Calculations on ZrAl₂Si (space group I-4m2) with r²SCAN yield a shear modulus of 91 GPa and a Young's modulus of 216 GPa.

With r2SCAN+rVV10, with independent particles, we obtain for Ti2SiAsTe2 (space group P-4m2) (gap: HSE06, wavelength: 193, period: 100, width: 30, height: 150) a film's refractive index n at 193 nm of 1.57 and a film's extinction coefficient k at 193 nm of 2.07.

With r²SCAN, we obtain for Ti6Rh7Al16 (space group Fm-3m) an energy of formation of -0.8 eV/atom.

With r²SCAN, we obtain for the Ba₂LaTaO₆ (111) surface (space group C2/m) a surface energy of 0.9 J/m2.

Calculations on RbScS2 (space group P63/mmc) with Boltzmann equation in r2SCAN yield a share of the lattice thermal conductivity that is tunnelling between modes at 300 K by the Boltzmann equation in r2SCAN of 3.00 %, a ratio of the best direction's lattice thermal conductivity to the worst's at 300 K by the Boltzmann equation in r2SCAN of 1.48, a lattice thermal conductivity in its worst direction at 300 K by the Boltzmann equation in r2SCAN of 3.40 W/(m K), a mean width of the phonons, as a share of their frequency, at 300 K by the Boltzmann equation in r2SCAN of 1.90 % and a mean lattice thermal conductivity in r2SCAN at 300 K of 4.49 W/(m K).

With r²SCAN, we obtain for Ca₂NdTaO₆ (space group Pc) a lattice thermal conductivity along a at 300 K by the Boltzmann equation in r2SCAN of 1.85 W/(m K), a lattice thermal conductivity along b at 300 K by the Boltzmann equation in r2SCAN of 1.73 W/(m K), a lattice thermal conductivity along c at 300 K by the Boltzmann equation in r2SCAN of 1.85 W/(m K), a free path beyond which half of the heat is carried at 300 K by the Boltzmann equation in r2SCAN of 24.5 nm, a mean lattice thermal conductivity with one isotope of each element at 300 K by the Boltzmann equation in r2SCAN of 1.83 W/(m K) and a share of the heat-carrying phonons' scattering that is by four-phonon collisions at 300 K by the Boltzmann equation in r2SCAN of 21.1 %.

Calculations on TiTeS (space group P3m1) with r2SCAN+D4 yield a density of 4.84 g/cm³, an energy above competing phases of 14 meV/atom and a states at Fermi level of 0.32 per eV per atom.

Calculations on the Cu₂HgSiS₄ (010) surface (space group Pmn2₁) with r²SCAN yield a surface energy of 0.2 J/m2.